Simulation summary

Formula & Symmetry & System & Method & Nearest-neighbour O–Al distance, charge state +1 [Å] & Nearest-neighbour O–Al distance, charge state 0 [Å] & Nearest-neighbour O–Al distance, charge state -1 [Å] & Nearest-neighbour O–Al distance, charge state -2 [Å] \\
\hline
ordered AlSb$_{0.125}$As$_{0.875}$ & F-43m, #216 & interstitial O (O$_{\mathrm{i}}$), an ordered alloy & DD-RSH-CAM & 1.80 & 1.89 & 1.90 & 1.95 \\